Q: What does GGA-PBEsol give for TaWO4 in Cmmm?
A: The density of states within about 0.2 eV of the Fermi level is 0.492 states/eV per atom.

Task: estimate the LAK result for ε-Ag3Sn (+2.4% biaxial strain in the (001) plane) (remark: doubtful: the k-mesh, or the interpolation on it, may be too coarse).
Answer: density of states within about 0.2 eV of the Fermi level 0.228 states/eV per atom

Task: estimate the LDA result for CoFeSe2 in P-4m2 (on the lattice of MnFeSe2) (remark: doubtful).
Answer: density of states within about 0.2 eV of the Fermi level 0.587 states/eV per atom and mean Fermi velocity 2.989 10⁵ m/s

Q: What does GGA-PBEsol give for CaNaO2 in P4/mmm?
A: The density of states within about 0.2 eV of the Fermi level is 1.592 states/eV per atom, the mean Fermi velocity is 1.024 10⁵ m/s, the shear modulus (Hill average) is 34.70 GPa, the Young's modulus (Hill average) is 91.23 GPa, the elastic constant C11 is 131.6 GPa and the elastic constant C12 is 74.63 GPa.